First-principles data

With scalar-relativistic Hartree-Fock, we obtain for the yttrium–rhodium neutral-atom pair in isolation (lowest state identified, spin-unrestricted SCF) (remark: unlike r2SCAN's) a twice the total spin projection (2S_z) at 0.35 Å of 2, a twice the total spin projection (2S_z) at 0.4 Å of 0.00, a twice the total spin projection (2S_z) at 0.45 Å of 4 and a twice the total spin projection (2S_z) at 0.7 Å of 0.00.

With scalar-relativistic r2SCAN, we obtain for the arsenic–platinum neutral-atom pair in isolation (lowest state identified, spin-unrestricted SCF) a twice the total spin projection (2S_z) at 0.35 Å of 1, a twice the total spin projection (2S_z) at 0.4 Å of 1, a twice the total spin projection (2S_z) at 0.45 Å of 1, a twice the total spin projection (2S_z) at 0.5 Å of 1, a twice the total spin projection (2S_z) at 0.6 Å of 1 and a twice the total spin projection (2S_z) at 0.7 Å of 1.

Calculations on a free B⁰ atom (lowest-energy spin-unrestricted solution found) with scalar-relativistic r2SCAN yield a net number of unpaired spins of 1 and a highest occupied orbital energy of -4.58 eV.

With scalar-relativistic Hartree-Fock, we obtain for the iodine–gold neutral-atom pair in isolation (lowest state identified, spin-unrestricted SCF) (remark: unlike r2SCAN's) a twice the total spin projection (2S_z) at 0.7 Å of 2 and a twice the total spin projection (2S_z) at 0.9 Å of 2.

Calculations on the magnesium–chromium neutral-atom pair in isolation (lowest state identified, spin-unrestricted SCF) with scalar-relativistic Hartree-Fock (remark: unlike r2SCAN's) yield a twice the total spin projection (2S_z) at 0.9 Å of 4, a twice the total spin projection (2S_z) at 1.1 Å of 6, a twice the total spin projection (2S_z) at 1.2 Å of 6, a twice the total spin projection (2S_z) at 1.3 Å of 6, a twice the total spin projection (2S_z) at 1.4 Å of 6 and a twice the total spin projection (2S_z) at 1.5 Å of 6.

With scalar-relativistic MP2, we obtain for the aluminum–niobium neutral-atom pair in isolation (lowest state identified, spin-unrestricted SCF) (remark: less sure, as one determinant describes the pair poorly; unlike r2SCAN's) a twice the total spin projection (2S_z) at 1.8 Å of 0.00.

With scalar-relativistic CCSD(T), we obtain for an isolated pair of neutral Br and Ba atoms (lowest electronic state found, spin-unrestricted) (remark: less sure, as one determinant describes the pair poorly; unlike r2SCAN's) a twice the total spin projection (2S_z) at 1.4 Å of 1.

With scalar-relativistic LDA, we obtain for the zinc–tellurium neutral-atom pair in isolation (lowest state identified, spin-unrestricted SCF) (remark: unlike r2SCAN's) a twice the total spin projection (2S_z) at 0.4 Å of 2, a twice the total spin projection (2S_z) at 0.45 Å of 2 and a twice the total spin projection (2S_z) at 0.6 Å of 0.00.

With scalar-relativistic MP2, we obtain for the scandium–niobium neutral-atom pair in isolation (lowest state identified, spin-unrestricted SCF) (remark: unlike r2SCAN's) a twice the total spin projection (2S_z) at 0.4 Å of 2, a twice the total spin projection (2S_z) at 0.45 Å of 0.00, a twice the total spin projection (2S_z) at 1.2 Å of 2, a twice the total spin projection (2S_z) at 1.3 Å of 2, a twice the total spin projection (2S_z) at 1.4 Å of 2 and a twice the total spin projection (2S_z) at 1.5 Å of 2.

Calculations on the neon–osmium neutral-atom pair in isolation (lowest state identified, spin-unrestricted SCF) with scalar-relativistic MP2 (remark: unlike r2SCAN's) yield a twice the total spin projection (2S_z) at 1.6 Å of 4.

Calculations on an isolated pair of neutral Ca and Pb atoms (lowest electronic state found, spin-unrestricted) with scalar-relativistic ωB97M-V (remark: unlike r2SCAN's) yield a twice the total spin projection (2S_z) at 1 Å of 0.00 and a twice the total spin projection (2S_z) at 2 Å of 0.00.

Calculations on the beryllium–vanadium neutral-atom pair in isolation (lowest state identified, spin-unrestricted SCF) with scalar-relativistic ωB97M-V (remark: unlike r2SCAN's) yield a twice the total spin projection (2S_z) at 1.3 Å of 1 and a twice the total spin projection (2S_z) at 1.5 Å of 3.

With scalar-relativistic LDA, we obtain for the sodium–lutetium neutral-atom pair in isolation (lowest state identified, spin-unrestricted SCF) (remark: unlike r2SCAN's) a twice the total spin projection (2S_z) at 0.8 Å of 2, a twice the total spin projection (2S_z) at 0.9 Å of 2, a twice the total spin projection (2S_z) at 1 Å of 2, a twice the total spin projection (2S_z) at 1.1 Å of 2, a twice the total spin projection (2S_z) at 1.2 Å of 2 and a twice the total spin projection (2S_z) at 1.3 Å of 2.

Calculations on an isolated pair of neutral Rb and Xe atoms (lowest electronic state found, spin-unrestricted) with scalar-relativistic r2SCAN yield a twice the total spin projection (2S_z) at 2.4 Å of 1, a twice the total spin projection (2S_z) at 2.6 Å of 1, a twice the total spin projection (2S_z) at 2.8 Å of 1, a twice the total spin projection (2S_z) at 3 Å of 1, a twice the total spin projection (2S_z) at 3.25 Å of 1 and a twice the total spin projection (2S_z) at 3.5 Å of 1.

With scalar-relativistic MP2, we obtain for the iron–selenium neutral-atom pair in isolation (lowest state identified, spin-unrestricted SCF) (remark: unlike r2SCAN's) a twice the total spin projection (2S_z) at 0.4 Å of 0.00, a twice the total spin projection (2S_z) at 0.7 Å of 0.00, a twice the total spin projection (2S_z) at 1.1 Å of 0.00, a twice the total spin projection (2S_z) at 1.2 Å of 0.00, a twice the total spin projection (2S_z) at 1.3 Å of 0.00 and a twice the total spin projection (2S_z) at 1.4 Å of 0.00.

Calculations on an isolated pair of neutral Be and Cu atoms (lowest electronic state found, spin-unrestricted) with scalar-relativistic r2SCAN yield a twice the total spin projection (2S_z) at 0.1 Å of 3, a twice the total spin projection (2S_z) at 0.125 Å of 3, a twice the total spin projection (2S_z) at 0.15 Å of 3, a twice the total spin projection (2S_z) at 0.2 Å of 3, a twice the total spin projection (2S_z) at 0.25 Å of 3 and a twice the total spin projection (2S_z) at 0.3 Å of 3.

With scalar-relativistic Hartree-Fock, we obtain for the silicon–zinc neutral-atom pair in isolation (lowest state identified, spin-unrestricted SCF) (remark: unlike r2SCAN's) a twice the total spin projection (2S_z) at 0.2 Å of 2 and a twice the total spin projection (2S_z) at 0.7 Å of 2.

With scalar-relativistic MP2, we obtain for the titanium–lead neutral-atom pair in isolation (lowest state identified, spin-unrestricted SCF) (remark: less sure, as one determinant describes the pair poorly; unlike r2SCAN's) a twice the total spin projection (2S_z) at 1.6 Å of 0.00.

With scalar-relativistic MP2, we obtain for the vanadium–lutetium neutral-atom pair in isolation (lowest state identified, spin-unrestricted SCF) (remark: unlike r2SCAN's) a twice the total spin projection (2S_z) at 0.8 Å of 0.00, a twice the total spin projection (2S_z) at 1.3 Å of 2, a twice the total spin projection (2S_z) at 2 Å of 0.00 and a twice the total spin projection (2S_z) at 2.2 Å of 0.00.

With scalar-relativistic Hartree-Fock, we obtain for the vanadium–bismuth neutral-atom pair in isolation (lowest state identified, spin-unrestricted SCF) (remark: unlike r2SCAN's) a twice the total spin projection (2S_z) at 0.5 Å of 2.

With scalar-relativistic r2SCAN, we obtain for the tantalum–tungsten neutral-atom pair in isolation (lowest state identified, spin-unrestricted SCF) a twice the total spin projection (2S_z) at 0.6 Å of 1, a twice the total spin projection (2S_z) at 0.7 Å of 1, a twice the total spin projection (2S_z) at 0.8 Å of 1, a twice the total spin projection (2S_z) at 0.9 Å of 1, a twice the total spin projection (2S_z) at 1 Å of 1 and a twice the total spin projection (2S_z) at 1.1 Å of 1.

Calculations on the chromium–platinum neutral-atom pair in isolation (lowest state identified, spin-unrestricted SCF) with scalar-relativistic Hartree-Fock (remark: unlike r2SCAN's) yield a twice the total spin projection (2S_z) at 1.3 Å of 4 and a twice the total spin projection (2S_z) at 1.4 Å of 4.

Calculations on the magnesium–nickel neutral-atom pair in isolation (lowest state identified, spin-unrestricted SCF) with scalar-relativistic MP2 (remark: unlike r2SCAN's) yield a twice the total spin projection (2S_z) at 0.9 Å of 0.00, a twice the total spin projection (2S_z) at 1.8 Å of 0.00, a twice the total spin projection (2S_z) at 2 Å of 0.00 and a twice the total spin projection (2S_z) at 2.2 Å of 0.00.

With scalar-relativistic Hartree-Fock, we obtain for the cadmium–osmium neutral-atom pair in isolation (lowest state identified, spin-unrestricted SCF) (remark: unlike r2SCAN's) a twice the total spin projection (2S_z) at 0.7 Å of 2, a twice the total spin projection (2S_z) at 1.2 Å of 4, a twice the total spin projection (2S_z) at 1.5 Å of 2, a twice the total spin projection (2S_z) at 1.6 Å of 4 and a twice the total spin projection (2S_z) at 1.8 Å of 4.